[DFT-r2SCAN] Hf3ZrTi2Au3Cu3 [Cmm2], -1.2% uniaxial strain along [001] (remark: without LO-TO splitting): highest optical phonon frequency at Γ = 253 cm⁻¹
[DFT-HSE06] PuCl3 [P63/m], (0001) in-plane biaxial strain of +4.5%, no out-of-plane cell relaxation (remark: doubtful): theoretical E_g = 0.0 eV
[DFT-r2SCAN] Ta2Nb2CN [P3m1]: V/N = 14 Å³ per atom
[WC] RuGa2 [Fddd], (001) in-plane biaxial strain of +1.5%: theoretical E_g = 0.2 eV; vs expt.: unstrained RuGa2 (Fddd): optical gap 0.85 eV (298 K)
[OFR2] HfMnAuRh [F-43m]: DOS near E_F (about ±0.2 eV) = 0.651 states/eV per atom, mean magnitude of the group velocity on the Fermi surface = 5.411 10⁵ m/s, DOS spin polarization near E_F = -18.28 %, highest spin moment of any atom = 3.957 μB
[DFT-HSE06] ScHfZr3 [Cm]: DOS near E_F (about ±0.2 eV) = 1.146 states/eV per atom
[HSE12s] BaPdAgGa [R3m]: elastic stiffness coefficient c13 = 26.62 GPa, elastic stiffness coefficient c33 = 66.02 GPa, elastic stiffness coefficient c44 = 12.20 GPa, isotropic Poisson ratio (VRH) = 0.338, longitudinal acoustic velocity (polycrystalline average) = 3.217 km/s, polycrystalline transverse sound velocity = 1.592 km/s
[DFT-PBEsol] InAlSb2 [P-4m2] (remark: without LO-TO splitting): highest optical phonon frequency at Γ = 317 cm⁻¹
[DFT-PBEsol] MgCuGaSe3 [Cm]: theoretical E_g = 0.2 eV
[Tersoff (force field)] ZnO [P63mc], (11-20) in-plane biaxial strain of +1%, no out-of-plane cell relaxation (remark: without LO-TO splitting): highest optical phonon frequency at Γ = 658 cm⁻¹
[DFT-PBEsol] MoPd3 [Pmmn] (remark: without LO-TO splitting): highest optical phonon frequency at Γ = 234 cm⁻¹
[DFT-PBEsol] ZrAgGa [Amm2]: DOS near E_F (about ±0.4 eV) = 0.619 states/eV per atom, Hill-averaged shear modulus G_H = 60.90 GPa, Hill Young's modulus E_H = 157.0 GPa, highest phonon frequency at q = 0 for the cell used in the calculation = 221.8 cm⁻¹, Drude plasma energy ħω_p averaged over directions = 4.145 eV, bulk resistivity × MFP, directional mean = 12.18 10⁻¹⁶ Ω m²